Computed values

Calculations on a neutral vacancy on the Zr sublattice in ordered Hf0.5Zr0.5N (#59) (supercell size: 32 atoms, reference: pure elements) with r²SCAN+D3(BJ) yield an E_form of 4.2 eV.